pristine GaAs (110) facet, Xe atom (no bond to the surface) of reacted XeF2 (split into Xe (with no bond to the surface), F (on Ga) and F (on As)), θ = 0.74 nm⁻² / r2SCAN ΔSCF on r2SCAN+rVV10 geometries (remark: not checked against measurements; other products may be lower) / core-level Xe 3d5/2 binding-energy shift (relative to Xe bonded to 2 F in gaseous XeF2): -4.45 eV / initial-state part of the Xe 3d5/2 shift (relative to Xe bonded to 2 F in gaseous XeF2): -2.66 eV / final-state (screening) part of the Xe 3d5/2 shift (relative to Xe bonded to 2 F in gaseous XeF2): -1.79 eV
hydroxylated anatase TiO2(001) surface (4.7 terminal OH/nm²), Xe atom (no bond to the surface) of reacted XeF2 (split into Xe (with no bond to the surface) and 2 × F (on Ti)), θ = 0.78 nm⁻² / PBEsol ΔSCF on r2SCAN+rVV10 geometries (remark: not checked against measurements; the real surface's full reconstruction is left out; other products may be lower) / core-level Xe 3d5/2 binding-energy shift (relative to Xe bonded to 2 F in gaseous XeF2): -4.41 eV